At the hybrid DFT (HSE06) level, triclinic Ba3In6Al6Si6O32F2 (space group P-1) shows a theoretical E_g of 3.90 eV.

According to DFT (r2SCAN), tetragonal ordered Mg0.5Zn0.5O (space group I41/amd) (remark: or more) has a maximum eigenvalue of the hole effective-mass tensor of 50 m0.

According to DFT (r2SCAN), orthorhombic Hf5Ge4 (space group Pnma) has a magnetization M of 0.00 Bohr magnetons per atom.

According to DFT (r2SCAN), the (010) surface of Sr2NiO4 (space group Pnma) (remark: perhaps lowered by a distortion) has a specific surface energy of 0.69 J/m².